Calculated properties

1. triclinic AsCdIn3Se4 (P1, #1), temperature: 300: Boltzmann equation in PET-MAD, on a structure that the potential relaxed and DFT didn't orientationally averaged κ_ph at room temperature from the BTE with MLIP force constants 3.97 W/m·K, lattice contribution to the thermal conductivity at room temperature, maximum over all directions (Boltzmann transport, machine-learnt potential) 4.56 W/m·K, lattice thermal conductivity along the least conductive direction at room temperature (BTE, machine-learned potential) 3.41 W/m·K, ratio of κ_L along the most conductive direction to that along the least conductive at room temperature (Boltzmann transport, ML interatomic potential) 1.34, isotropic average of κ_l at room temperature in the absence of isotopic disorder (MLFF-based Boltzmann transport calculation) 4.01 W/m·K, mean relative phonon linewidth at room temperature (BTE, machine-learning potential) 1.18 %
2. stannite-type CuGaSe4Zn2, temperature: 300: Boltzmann equation in PET-MAD, on a structure that the potential relaxed and DFT didn't orientationally averaged κ_ph at room temperature from the BTE with MLIP force constants 8.09 W/m·K, lattice contribution to the thermal conductivity at room temperature, maximum over all directions (Boltzmann transport, machine-learnt potential) 8.26 W/m·K, lattice thermal conductivity along the least conductive direction at room temperature (BTE, machine-learned potential) 8.01 W/m·K, ratio of κ_L along the most conductive direction to that along the least conductive at room temperature (Boltzmann transport, ML interatomic potential) 1.03, isotropic average of κ_l at room temperature in the absence of isotopic disorder (MLFF-based Boltzmann transport calculation) 8.22 W/m·K, mean relative phonon linewidth at room temperature (BTE, machine-learning potential) 1.57 %
3. tetragonal AsIn (P42/mnm, #136), temperature: 300, grain: 20: Boltzmann equation in PET-MAD, on a structure that the potential relaxed and DFT didn't orientationally averaged κ_ph at room temperature from the BTE with MLIP force constants 10.01 W/m·K, lattice contribution to the thermal conductivity at room temperature, maximum over all directions (Boltzmann transport, machine-learnt potential) 12.02 W/m·K, lattice thermal conductivity along the least conductive direction at room temperature (BTE, machine-learned potential) 9.01 W/m·K, ratio of κ_L along the most conductive direction to that along the least conductive at room temperature (Boltzmann transport, ML interatomic potential) 1.33, isotropic average of κ_l at room temperature in the absence of isotopic disorder (MLFF-based Boltzmann transport calculation) 10.03 W/m·K, mean relative phonon linewidth at room temperature (BTE, machine-learning potential) 1.29 % [measured: AsIn (F-43m): thermal conductivity 0.26 W/(cm K) (300 K)]
4. rhombohedral Pt2SeTe2 (R-3m, #166), temperature: 300: Boltzmann equation in PET-OMAD, on a structure that the potential relaxed and DFT didn't (remark: without scattering by electrons; metallic, and in good metals electrons carry most of the heat; the lattice part leaves out scattering by electrons, so may be too high) orientationally averaged κ_ph at room temperature from the BTE with MLIP force constants 4.64 W/m·K, isotropic average of κ_l at room temperature in the absence of isotopic disorder (MLFF-based Boltzmann transport calculation) 4.72 W/m·K
5. scheelite-type CaMoO4 (I41/a), temperature: 300: Boltzmann equation in PET-MAD, on a structure that the potential relaxed and DFT didn't orientationally averaged κ_ph at room temperature from the BTE with MLIP force constants 3.46 W/m·K, lattice contribution to the thermal conductivity at room temperature, maximum over all directions (Boltzmann transport, machine-learnt potential) 3.62 W/m·K, lattice thermal conductivity along the least conductive direction at room temperature (BTE, machine-learned potential) 3.12 W/m·K, ratio of κ_L along the most conductive direction to that along the least conductive at room temperature (Boltzmann transport, ML interatomic potential) 1.16, isotropic average of κ_l at room temperature in the absence of isotopic disorder (MLFF-based Boltzmann transport calculation) 3.50 W/m·K, mean relative phonon linewidth at room temperature (BTE, machine-learning potential) 2.48 % [measured: thermal conductivity 3.97 W/(m K) (298 K)]
6. Ni3TeO6 (Ia-3), temperature: 300: Boltzmann equation in PET-OMat, on a structure that the potential relaxed and DFT didn't orientationally averaged κ_ph at room temperature from the BTE with MLIP force constants 5.62 W/m·K, lattice contribution to the thermal conductivity at room temperature, maximum over all directions (Boltzmann transport, machine-learnt potential) 5.62 W/m·K, lattice thermal conductivity along the least conductive direction at room temperature (BTE, machine-learned potential) 5.62 W/m·K, ratio of κ_L along the most conductive direction to that along the least conductive at room temperature (Boltzmann transport, ML interatomic potential) 1.00, isotropic average of κ_l at room temperature in the absence of isotopic disorder (MLFF-based Boltzmann transport calculation) 5.64 W/m·K, mean relative phonon linewidth at room temperature (BTE, machine-learning potential) 2.88 %
7. monoclinic Gd2NaSe3 (C2/m, #12), temperature: 300: Boltzmann equation in PET-OMat, on a structure that the potential relaxed and DFT didn't (remark: without scattering by electrons or spins; metallic, and in good metals electrons carry most of the heat; the lattice part leaves out scattering by electrons, so may be too high) orientationally averaged κ_ph at room temperature from the BTE with MLIP force constants 4.74 W/m·K, lattice contribution to the thermal conductivity at room temperature, maximum over all directions (Boltzmann transport, machine-learnt potential) 5.44 W/m·K, lattice thermal conductivity along the least conductive direction at room temperature (BTE, machine-learned potential) 3.97 W/m·K, ratio of κ_L along the most conductive direction to that along the least conductive at room temperature (Boltzmann transport, ML interatomic potential) 1.37, isotropic average of κ_l at room temperature in the absence of isotopic disorder (MLFF-based Boltzmann transport calculation) 4.82 W/m·K, κ_L along a at room temperature (MLIP, BTE) 5.16 W/m·K
8. La3YO6 (Ia-3), temperature: 300: Boltzmann equation in PET-MAD, on a structure that the potential relaxed and DFT didn't orientationally averaged κ_ph at room temperature from the BTE with MLIP force constants 5.68 W/m·K, lattice contribution to the thermal conductivity at room temperature, maximum over all directions (Boltzmann transport, machine-learnt potential) 5.68 W/m·K, lattice thermal conductivity along the least conductive direction at room temperature (BTE, machine-learned potential) 5.68 W/m·K, ratio of κ_L along the most conductive direction to that along the least conductive at room temperature (Boltzmann transport, ML interatomic potential) 1.00, isotropic average of κ_l at room temperature in the absence of isotopic disorder (MLFF-based Boltzmann transport calculation) 5.68 W/m·K, mean relative phonon linewidth at room temperature (BTE, machine-learning potential) 2.23 %